ωB97X-D3(BJ) gives an intermediate of the gas-phase ligand exchange Ni(acac)2 + AlH3 → NiH(acac) + AlH2(acac) (triplet, with both the old and the new bonds; acac: acetylacetonate) a length of the additional Ni-Al bond between the two reactants of 2.69 Å, an order of the additional nickel-aluminum bond between the two reacting species from Mayer analysis of 0.24, an overall charge on the first reactant's atoms by Hirshfeld (stockholder) partitioning of 0.13 e and a Nα − Nβ on the first reactant fragment of 1.93.